1. hexagonal VWRh$_{6}$ (P-6m2, no. 187): HSE12s D(E) averaged from about 0.4 eV below to about 0.4 eV above E$_{F}$ 0.549 states/eV per atom
2. LiZnCl$_{3}$, neutral lithium vacancy in a sheet, 40 atoms per supercell: DFT (PBEsol) WF 7.75 eV
3. In2AlAs3 (P63mc), (10-10) surface, 3.6 Å film: DFT (PBEsol) surface formation energy 0.47 J m⁻²
4. tetragonal Ta$_{5}$Rh$_{4}$Pt (P4/mmm, no. 123), (101) surface plane, 11.2 Å slab: hybrid DFT (HSE06) D(E) averaged from about 0.2 eV below to about 0.2 eV above E$_{F}$ 0.578 states/eV per atom